DFT results

ilmenite-type ZnMnO₃ / r2SCAN+U / net spin moment: 0.60 μB/atom